First-principles data

Within DFT-HSE06, the (100) facet of tetragonal SrAg₅In in I4̄m2, #119 (3.6 Å thick film) (remark: doubtful: it includes the strain energy of another functional's geometry) is found to have a surface energy of 0.77 J/m².
Within DFT-r2SCAN, the (101̄0) facet of hexagonal Ca₂YGa₆ in P6/mmm, #191 (19.0 Å thick film) (remark: doubtful: it includes the strain energy of another functional's geometry) is found to have a surface energy of 1.02 J/m².
The (101) facet of tetragonal Au₄Cu in I4/mmm, #139 (11.3 Å thick film) was studied in SOGGA (remark: doubtful: it includes the strain energy of another functional's geometry), where its surface energy equals 1.46 J/m². Experiment gives Cu0.2Au0.8 (alloy) a mean surface energy of 1.14 J/m² (1123 K).
The (110) facet of tetragonal Ti₄NO in I4₁md, #109 (12.3 Å thick film) was studied in DFT-PBEsol (remark: doubtful: the cells may differ in a second way, such as a distortion that only some of them made, so their differences needn't come from the stated change), where its surface energy equals 2.93 J/m².
Within DFT-PBEsol, the (100) facet of tetragonal MgCuZn₂Se₄ in I4̄2m, #121 (5.6 Å thick film) is found to have a surface energy of 0.91 J/m².
The (101) facet of tetragonal Sc₂O in I4₁/amd, #141 (11.9 Å thick film) was studied in vdW-DF-cx (remark: doubtful: it includes the strain energy of another functional's geometry), where its surface energy equals 1.96 J/m².
The (101) surface of NbW3Mo2 in P4/mmm (12.0 Å film) was studied in DFT-HSE06 (remark: doubtful: it includes the strain energy of another functional's geometry), where its surface energy equals 3.82 J/m².
The (110) facet of tetragonal Ti₅CN₄ in I4/mmm, #139 (8.4 Å thick film) was studied in r2SCAN+rVV10, where its surface energy equals 1.83 J/m².
The (110) facet of orthorhombic CdHg₂Te₃ in F222, #22 (9.0 Å thick film) was studied in DFT-PBEsol, where its surface energy equals 0.18 J/m².
The (010) facet of orthorhombic NiAgIn₂ in Imm2, #44 (10.8 Å thick film) was studied in PET-OMat-S (machine-learned potential) (remark: doubtful: the cell's symmetry or starting geometry may have kept it from a lower structure), where its surface energy equals 0.82 J/m².
Within HISS, the (110) facet of triclinic BaSr₂CrF₈ in P1̄, #2 (7.1 Å thick film) (remark: doubtful: it includes the strain energy of another functional's geometry) is found to have a surface energy of 0.31 J/m².
Within PET-OMat-S (machine-learned potential), the (112̄0) facet of hexagonal Ag₃Al in P6̄m2, #187 (7.2 Å thick film) is found to have a surface energy of 0.89 J/m².
Within MACE-MPA-0 (machine-learned potential), the (112̄0) facet of rhombohedral Np₂NSb in R3̄m, #166 (5.0 Å thick film) is found to have a surface energy of 1.02 J/m².
The (010) facet of orthorhombic SiC in Amm2, #38 (9.4 Å thick film) was studied in vdW-DF3-opt2 (remark: doubtful: it includes the strain energy of another functional's geometry), where its surface energy equals 2.55 J/m². When SiC (phase not stated) is measured, the mean surface energy is 2.8 J/m² (ceramic).
Within DFT-HSE06, the (001) surface of Sr2Au in Pnnm (11.2 Å film) (remark: doubtful: it includes the strain energy of another functional's geometry) is found to have a surface energy of 0.49 J/m².
Within DFT-r2SCAN, the (112̄0) facet of rhombohedral VSnO₂ in R3̄m, #166 (9.1 Å thick film) is found to have a surface energy of 0.83 J/m².
The (001) surface of PbAl2TiO6 in C2/c (5.5 Å film) was studied in DFT-PBEsol, where its surface energy equals 0.81 J/m².
The (100) facet of monoclinic Zr₆MoAg in C2/m, #12 (7.0 Å thick film) was studied in DFT-PBEsol, where its surface energy equals 1.77 J/m².
Within DFT-r2SCAN, the (112̄0) facet of kotulskite (PdTe) in P6₃/mmc, #194 (6.2 Å thick film) is found to have a surface energy of 0.50 J/m².
Within MACE-MPA-0 (machine-learned potential), the (110) facet of cubic PtNiAl₂ in Fm3̄m, #225 (4.2 Å thick film) is found to have a surface energy of 1.28 J/m².
The (100) facet of tetragonal Ag₂InGaTe₄ in I4̄2m, #121 (12.5 Å thick film) was studied in DFT-PBEsol, where its surface energy equals 0.49 J/m².
The (101) facet of tetragonal EuRu₂As₂ in I4/mmm, #139 (3.9 Å thick film) was studied in DFT-PBEsol, where its surface energy equals 1.59 J/m².
The (001) facet of rock salt ScAs in Fm3̄m, #225 (16.2 Å thick film) was studied in r2SCAN+SOC (remark: doubtful: it includes the strain energy of another functional's geometry), where its surface energy equals 0.74 J/m².
The (110) facet of tetragonal Nb₄VIr₅ in P4/mmm, #123 (8.0 Å thick film) was studied in DFT-PBEsol, where its surface energy equals 3.15 J/m².
Within DFT-HSE06, the (100) surface of Cs2CaI4 in I4/mmm (6.0 Å film) is found to have a surface energy of 0.08 J/m².
Within HSE12, the (100) surface of YPd3Au4 in I4/mmm (4.1 Å film) (remark: doubtful: it includes the strain energy of another functional's geometry) is found to have a surface energy of 1.20 J/m².
The (110) facet of tetragonal FeSi₂ in P4/mmm, #123 (11.4 Å thick film) was studied in DFT-HSE06 (remark: doubtful: it includes the strain energy of another functional's geometry), where its surface energy equals 2.03 J/m².
Within DFT-r2SCAN, the (110) surface of MgSnN2 in I-42d (8.5 Å film) is found to have a surface energy of 1.81 J/m².
The (112̄0) facet of hexagonal GdCuGe in P6₃/mmc, #194 (8.4 Å thick film) was studied in DFT-r2SCAN, where its surface energy equals 1.56 J/m².
The (110) facet of monoclinic Pd₅Ge in C2/m, #12 (4.4 Å thick film) was studied in DFT-PBEsol, where its surface energy equals 1.58 J/m².
The (100) facet of tetragonal Y₄InSe₃ in I4/mmm, #139 (14.5 Å thick film) was studied in DFT-HSE06 (remark: doubtful: it includes the strain energy of another functional's geometry), where its surface energy equals 0.60 J/m².
The (100) facet of tetragonal Ti₂NbCN₂ in I4mm, #107 (4.6 Å thick film) was studied in r2SCAN+D3(BJ)-ATM, where its surface energy equals 3.44 J/m².